DFT-PBE predicts that Ga5P2As3 (R3m) has a unit cell dimension a of 3.995 Å, a lattice constant c of 48.93 Å, a volumetric mass density of 4.681 g/cm³, an average nearest-neighbor distance of 2.424 Å and a shortest interatomic distance of 2.386 Å. r2SCAN+rVV10 predicts that the IrPtSi2(100) surface (Pmn21) (7.1 Å thin film) has a vacuum work function of 5.02 eV. DFT (LDA) predicts that chalcopyrite CdSiAs2 (I-42d) has a Voigt–Reuss–Hill shear modulus of 35.01 GPa, a Hill-averaged Young's modulus of 90.22 GPa, a single-crystal elastic constant C11 of 106.9 GPa, a single-crystal elastic constant C12 of 53.86 GPa, a single-crystal elastic constant C13 of 56.52 GPa and a single-crystal elastic constant C33 of 93.08 GPa. DFT (LDA) predicts that the InGaNAs(11-20) surface (P3m1) (3.8 Å thin film) has an electron affinity χ of 3.77 eV. PBE+D3(BJ) predicts that As_S in SbSI (antimony sulphoiodide) (Pnma) (1 in every 8 substituted) has an energy of substitution of 1.69 eV. DFT (LDA) gives Mo_Cr in cubic Laves phase NbCr2 (1 in every 16 substituted) (remark: doubtful) a DOS within ~0.4 eV of EF of 1.050 states/eV per atom. DFT-PBEsol gives W_Ta in TaNbC2 (R-3m) (1 in every 8 substituted) an energy of substitution of 1.65 eV. RPBE predicts that Ba2PbAs2O8 (P1) (remark: doubtful: it includes the strain energy of another functional's geometry) has a ΔE_mix vs. C2 Pb3As2O8 and C2 Ba3As2O8 of -1.103 meV per atom.